Simulation summary

Crystal; Symmetry; System; Theory; Remark; Result
a free-standing (100) film of 6 cation layers cut from polar orthorhombic (Pca21) HfO2; -; polar axis c, 1×2 cell, bare, doped with 2 Sm for Hf and 1 O vacancy per 51 Å² cell, dopants in the middle layers; r2SCAN+rVV10; "not checked against measurements; the doped film is only metastable; includes a rearrangement of a face"; "Sm solution energy with bixbyite Sm2O3 as source and monoclinic HfO2 as sink 0.825 eV per Sm; magnitude of the doping-induced change in the vacuum-level step 0.71 eV"
gas-phase dissociative ionization e⁻ + AsMe2(NiPr2) → AsMe(NiPr2)⁺ + CH3 + 2 e⁻; -; -; ωB97M-V//ωB97X-D3(BJ); not checked against measurements; thermochemical threshold Eth(0 K) 8.72 eV
Al diffusion in bulk bcc Mo; -; -; r2SCAN; this method missed its lab check; activation energy for migration of the Al–vacancy pair on Mo sites 1.48 eV
an N dangling bond (backed by three Ga) with added F near the interface of SiO2 on the polar faces of Al0.25Ga0.75N; -; 1.1 Å into the Al0.25Ga0.75N from interface 2, the N face, (000-1), of Al0.25Ga0.75N against SiO2; HSE06; "one site in one model; the site was built around H, so may be tight; a lower structure may be missing; not checked against measurements"; dissociation energy to interstitial F 4.8 Å inside the Al0.25Ga0.75N, Fermi level at the middle of the Al0.25Ga0.75N band gap 1.11 eV
reaction Si(OH)3-OAl(OH)2(H2O) + H2O (aqueous Si–O cleavage, Al silicate cluster model); -; extra explicit H2O: 3, medium: pure water, mechanism: associative; PBE0-D3(BJ)/SMD//B3LYP-D4; "this method missed its lab check; includes the metal's uptake of water; the metal may hold too few waters; forms with a further bridge, which can be much lower, were left out"; ΔG(separated reactants → product complex) at 25 °C -10.4 kJ/mol
diamond cubic silicon; #227; complex formed by substitutional Sn and Cu in an interstitial position, charge 0, spin 1/2, about C2v symmetry, nucleus: Cu with 9 Si at 2.44 to 2.79 Å and 1 Sn at 2.77 Å, part of the defect and with the most spin; PBEsol on HSE06 geometries; "transition-metal guests' couplings missed their lab check; probably depends on the cell's size"; "isotropic ⁶³Cu HFCC 1231 MHz; ⁶³Cu anisotropic hyperfine constant b (A∥ = a + 2b) 0.09 MHz"
interstitial O in amorphous In-Ga-Zn oxide (In:Ga:Zn = 1:1:2); -; at a site where it rests at charge 0 as a peroxide ion, with O bonded to Ga at 1.89 Å, Ga at 1.97 Å, and O bonded to Zn at 2.10 Å, In at 2.14 Å; HSE06; "a learned potential made the glass; not checked against measurements, and a related check on crystals missed; the RPA puts such levels lower in energy; one site in one model; includes a lasting rearrangement of the glass"; charge-state transition level (0/2-) under the CBM 1.26 eV
gas-phase reaction Rh(acac) + H2S → RhH(acac)(SH); -; acac: acetylacetonate; ωB97M-V//ωB97X-D3(BJ); "this method missed its lab check on activation energies; a ground state's spin is unsure"; singlet TS enthalpy at 298 K with respect to the isolated reactants (step 2 of 2) -96.7 kJ/mol
wurtzite gallium nitride; -; Au atom occupying a Ga lattice site, charge +1, spin 3/2, about C3v symmetry, nucleus: Ga with 4 N at 1.94 to 1.96 Å, 3.23 Å from the atom with the most spin, mean of 3 alike; DD-PBE0 on HSE06 geometries; -; "⁶⁹Ga quadrupole coupling constant 11.4 MHz; ∫(ρ↑ − ρ↓) dV over the atom's Voronoi cell 0.003 electrons"
a Ga dangling bond (backed by three N) with Ge in place of the Ga near the interface of SiO2 on the polar faces of GaN; -; 0.6 Å into the GaN from interface 1, the Ga face, (0001), of GaN against SiO2; HISS; "one site in one model; a metastable level in HSE06; the carrier is trapped on other atoms nearby; the same calculation in HSE06 missed its lab check"; defect transition level (0/-1) above EV of GaN 3.97 eV
α-cristobalite SiO2(101) at a hydroxyl coverage of 4.9 nm⁻² (one OH per silanol Si); -; reaction O-H* + AlH3(NMe3) → O-AlH2(NMe3)* + H2 (first ligand exchange), in-plane supercell area of 1.63 nm²; HSE06-D3(BJ)//r2SCAN+rVV10 with a ωB97M-V cluster correction; r2SCAN+rVV10 missed its lab check on barriers; "largest minimum-to-saddle energy rise 0.43 eV; E(TS) − E(separated reactants) -0.36 eV; Eb,rev (largest rise from a minimum to a transition state) 1.76 eV"
amorphous oxide with a metal composition of In:Ga:Zn = 1:3:6; -; "O atom (bonded to 1 Ga and 3 Zn; 3.52 Å from the defect) at interstitial H (charge -1; as a hydroxyl; nearest metals Zn at 2.5 Å, Ga at 2.5 Å, Zn at 2.5 Å, Ga at 2.7 Å and Zn at 3.0 Å)"; HSE06 on r2SCAN geometries; "such values missed their lab check; a learned potential made the glass; metals trap two of the electrons, and in HSE06 such forms are almost never as stable as charge +1; includes a lasting rearrangement of the glass"; NQCC C_Q for ¹⁷O 1.55 MHz
reaction Co(Cp)* + O* → Co(cyclo[CCHCHCHCH])* + OH* on Co(0001); -; -; harmonic transition-state theory on RPBE//rev-vdW-DF2; an adsorbate's ring lies on the surface, and has nearly left its metal; lg(k_rev/s⁻¹) at 300 °C, site-normalised, unit coverages 8.9
transition state for the gas-phase protolysis reaction Nb(CH3)3Cl2 + HCOOH → Nb(HCOO)(CH3)2Cl2 + CH4; -; singlet PES; ωB97X-D3(BJ); -; "bond-breaking Nb···C distance 2.38 angstrom; Mayer bond order (MBO) of the Nb–C bond being broken 0.76; bond-breaking H···O distance 1.16 angstrom; Mayer bond order (MBO) of the H–O bond being broken 0.58; bond-forming Nb···O distance 2.20 angstrom; Mayer bond index for the forming Nb-O bond 0.41"
molybdenum monocarbide; #187; Re diffusing by the vacancy mechanism, substitutional on the Mo site, paired with V_Mo; RPBE on r2SCAN geometries; "not checked against measurements; a structure wasn't relaxed in its final electronic state"; solute–vacancy binding enthalpy at 0 K (positive when the pair is bound) 0.07 eV
oxygen interstitial defect in a-In-Zn-O, In/Zn = 2/1; -; -; HSE06 (relaxed in HSE06); "a learned potential made the glass; not checked against measurements, and a related check on crystals missed"; "transition energy E(0/-2), standard deviation over sites 0.18 eV; transition energy E(-1/-2), standard deviation over sites 0.22 eV"
(Ba, Hf) co-substituted perovskite SrTiO3 (2 Ba on Sr sites and 2 Hf on Ti sites per 8 formula units); -; one SQS realization, stress-free, space group Cc, pseudocubic lattice axes a ≤ b ≤ c, monodomain at 0 K, mechanically clamped; r2SCAN+rVV10 with PBEsol's Born charges and ε∞; "this method missed its lab check; the cell is polar, so this may be a frozen ferroelectric's response; omits the quantum motion that keeps real SrTiO3 non-polar"; "directionally averaged static relative permittivity εr 72.2; static dielectric constant along a 86.1; static permittivity εb 86.1; static k value in the c direction 44.5"
baddeleyite (zirconia); -; complex formed by a C atom occupying an O lattice site and a Cl atom occupying an O lattice site, charge 0, spin 1/2, on the O site with 4 Zr at a mean 2.21 Å and the O site with 3 Zr at a mean 2.09 Å, about C1 symmetry, nucleus: Zr with 6 O at 2.03 to 2.22 Å and 1 Cl at 2.44 Å, 4.71 Å from the atom with the most spin; r2SCAN on HSE06 geometries; this charge is never the stable one; ∫(ρ↑ − ρ↓) dV over the atom's Voronoi cell 0.013 electrons
tantalum nitride; #189; La diffusing by the vacancy mechanism, substitutional on the Ta site, paired with V_Ta; r2SCAN; "this method missed its lab check; may not be converged with the cell's size; a structure wasn't relaxed in its final electronic state"; Q at fixed vacancy concentration 4.75 eV
hydroxyl-terminated monoclinic HfO2 (-111) (terminal OH: 2.3 nm⁻², bridging OH: 2.3 nm⁻², H2O: 2.3 nm⁻²); -; "N atom (in C6H18N3Zr; bonded to 2 C and Zr; one of 2 alike) of the adsorbed product of the step O-H* + Zr(NMe2)4 → O-Zr(NMe2)3* + HNMe2, adsorbed at a surface density of 0.76 × 10¹⁴ per cm²"; HSE06 ΔSCF on r2SCAN+rVV10 geometries; "not checked against measurements; the product may have lower forms"; nitrogen 1s binding energy minus that of nitrogen bonded to 2 carbon atoms and one zirconium atom in gaseous Zr(NMe2)4 -0.31 eV
single adsorbed cobalt atom on (111)-oriented platinum strained 1.5% in biaxial tension; -; -; transition-state theory on RPBE with PBEsol's prefactor; not checked against measurements; "adatom hop rate per path along the easy diffusion direction at 25 °C 7.6e+08 s⁻¹; adatom hop rate per path along the easy diffusion direction at 100 °C 4.3e+09 s⁻¹; adatom hop rate per path along the easy diffusion direction at 250 °C 3e+10 s⁻¹; adatom hop rate per path along the easy diffusion direction at 400 °C 9.1e+10 s⁻¹"
Ru(0001)-(2×2) with 0.25 ML of O in hcp sites; -; "surface Ru atom (bonded to O and 9 Ru, and to Si of the adsorbate; 1.1 Å below the adsorbate-free surface's top heavy atom) beside the adsorbed product of the step Si2Cl6 → SiCl3* + SiCl3* (SiCl3 = trichlorosilyl), adsorbed at a surface density of 0.99 × 10¹⁴ per cm²"; r2SCAN ΔSCF on r2SCAN+rVV10 geometries; "its lab check passed, but had no case like this; the product may have lower forms"; "EB(Ru 3d5/2) (EF = 0, calibrated to one experimental line) 280.03 eV; binding energy offset of the ruthenium 3d5/2 photoemission peak from the substrate's own peak 0.04 eV; initial-state contribution to the substrate-referenced ruthenium 3d5/2 binding-energy shift -0.04 eV; relaxation contribution to the Ru 3d5/2 chemical shift with respect to the substrate peak 0.08 eV"
gaseous InBr3; -; name: indium tribromide; binary-encounter-Bethe (BEB) theory on G0W0 levels//ωB97X-D3(BJ); not checked against measurements; "total electron-impact ionization cross section at 100 eV 15.3 Å²; total electron-impact ionization cross section at 200 eV 11.8 Å²; total electron-impact ionization cross section at 500 eV 6.85 Å²; total electron-impact ionization cross section at 1000 eV 4.15 Å²"
zinc-blende SiGe; -; Mn in an interstitial position, an ordered alloy, charge 0, spin 3/2, about C3v symmetry, nucleus: Mn with 4 Si at 2.43 to 2.53 Å and 6 Ge at 2.77 to 2.86 Å, part of the defect and with the most spin; HSE06; "not checked against measurements; the ground state is unsure"; "⁵⁵Mn quadrupole coupling constant CQ 24.2 MHz; η_EFG 0.00"
AlPt; #198; free-standing 1.22 nm thick (100) film, 10-atomic-layer slab, both sides Al/Pt-terminated and cleaved 0.92 Å above the next Al/Pt plane, top side covered by an ordered N overlayer (4.2 atoms nm⁻²), at 300 K, current parallel to the more conductive in-plane <100> axis, atomic-sphere projection; r2SCAN; the adsorbed layer is unstable against desorbing as molecules; "G_layer/G_total (ballistic, layer 6 from the top, Al/Pt) 8.2 %; G_layer/G_total (ballistic, layer 7 from the top, Al/Pt) 9.0 %; G_layer/G_total (ballistic, layer 8 from the top, Al/Pt) 7.7 %; G_layer/G_total (ballistic, layer 9 from the top, Al/Pt) 13.0 %; G_layer/G_total (ballistic, layer 10 from the top, Al/Pt) 12.8 %"
magnesium- and tin-codoped wurtzite AlN, with 16.7% and 16.7% of cation sites occupied, respectively; -; zero external stress, single Al32Mg8Sn8N48 SQS cell, concerted ferroelectric switching via layered hexagonal geometry; LDA; "the same calculation in r2SCAN+rVV10 missed its lab check; real films switch at far lower fields"; "intrinsic switching field from the maximum slope of the energy path, forward 24.6 MV/cm; Ec,int from the path's maximum slope, backward direction 23.5 MV/cm"
Si2N2O (amorphous); -; reaction Si-N + HCl → Si-Cl + H-N of one molecule with one Si-N bond, at one 1.73 Å bond picked for a low transition state, with the attacked Si bonded to 1 O and 3 N, and the leaving N to 3 Si at angles of 93° and 156° to the bond, at the transition state; r2SCAN+rVV10; "a learned potential made the glass; the attacked bond doesn't fully break; a higher saddle may lie on the way"; "net charge on the attacked Si by Bader partitioning 3.06 e; net atomic charge of the leaving N from Bader analysis -2.13 e; Bader effective charge of the Cl atom originating from the molecule -0.69 e; Bader charge of the transferred hydrogen 0.47 e"
cobalt aluminide; #221; under uniaxial compression along [110], all other stress components relaxed; r2SCAN; "not checked against measurements; run without spin, though a magnetic state lies lower at the highest stress"; "ideal compressive strength σc (first local maximum in true stress) 33.3 GPa; engineering compressive strain at the ideal compressive strength 12 %; ratio of theoretical strength to Young's modulus (σth/E) 0.094"
Mo replacing Si at the (131) twin boundary in C54-phase TiSi2; -; energetically preferred site, 0.73 nm² of boundary per solute atom, cell setting with a shortest and c longest; r2SCAN; -; "d_min(Mo-Si) at the Mo solute 2.41 angstrom; d_min(Mo-Ti) at the Mo solute 2.71 angstrom; QTAIM charge of the Mo solute -0.02 e; site volume of the Mo solute from Voronoi tessellation 14.8 Å3"
cubic gallium phosphide; -; Be atom occupying a Ga lattice site; r2SCAN with HSE06 band edges; this method missed its lab check; "highest thermodynamically stable charge state 0.00 e; lowest charge state that is stable -1 e"
a-InGaZnO4 (cooling rate 3 K/ps); -; "O atom (bonded to 1 In and 2 Ga; to 2 In and 2 Ga without the defect; 2.72 Å from the defect) at an O vacancy holding one H (charge -1; as H on metal; the missing O was bonded to 1 In, 1 Ga and 2 Zn; nearest metals Zn at 1.3 Å, Ga at 1.9 Å, Zn at 1.9 Å, In at 2.6 Å and Ga at 3.2 Å)"; HSE06 on r2SCAN geometries; "such values missed their lab check; a learned potential made the glass; it may ionize in a larger cell; metals trap two of the electrons, and in HSE06 such forms are almost never as stable as charge +1"; NQCC C_Q for ¹⁷O -5.25 MHz
reaction SiH4* → SiH3* + H* on Si-terminated MnP-type RhSi(011) (axes b < a < c) precovered with 4.4 CH2CHCH2 per nm²; -; in-plane cell area 1.58 nm²; optB88-vdW//rev-vdW-DF2; "the same calculation in rev-vdW-DF2 missed its lab check on clean surfaces' barriers; the saddle has no imaginary mode on a rigid slab; the saddle is mainly another motion than the bond's breaking"; "forward activation barrier from the adsorbed reactant 0.88 eV; reverse activation energy relative to the separately adsorbed products 1.50 eV; energy of the activated complex relative to the reactant in the gas phase 0.56 eV"